When gaseous SiHF2 (name: difluorosilyl radical) is calculated with ωB97M-V//ωB97X-D3(BJ), the IE_ad is 8.27 eV and the electron affinity (adiabatic) is 1.82 eV.